When InAlNSb (#160) (ε_[1-100] = -0.75%, uniaxial) is calculated with GGA-PBE, the length of lattice vector a is 3.921 Å, the lattice parameter c is 19.92 Å, the calculated density is 5.180 g cm⁻³, the mean nearest-neighbour (NN) spacing is 2.171 Å, the shortest N–neighbor distance in the first coordination shell is 1.866 Å and the maximum distance from N to its first-shell neighbors is 1.866 Å. We ran GGA-PBEsol on rhombohedral LiNbO3 (#161) and found that its frequency of the lowest Γ-point optical mode (negative values denote imaginary frequencies) is 149.1 cm^-1.